a-InGaZnO4, In atom (neighbours O at 2.02, 2.07, 2.08 and 2.18 Å; nearest metal Ga at 2.98 Å; 1.85 Å from the defect) at an O vacancy with one H 4.1 Å away (charge 0; as H on metal; the missing O was bonded to 2 In, 1 Ga and 1 Zn; the metals nearest to the vacant site are In at 1.9 Å, In at 2.1 Å, Zn at 2.2 Å, Ga at 3.3 Å and Ga at 3.4 Å) by HSE06 on r2SCAN geometries (remark: a learned potential made the glass; it may ionize in a larger cell; this form is never the stable one in HSE06) → site-projected s spin magnetisation (PAW sphere) 0.015 electrons, np↑ − np↓ within the atomic PAW sphere 0.018 electrons, d component of the site-projected spin magnetisation (PAW sphere) 0.012 electrons